Computed values

* TmCuPb (space group P63mc), (10-12) surface: r²SCAN molecular CH4 adsorption energy (DFT, r2SCAN) -0.24 eV
* ZrCo2Si2 (space group No. 139), (103)-oriented surface: r²SCAN molecular CH4 adsorption energy (DFT, r2SCAN) -0.16 eV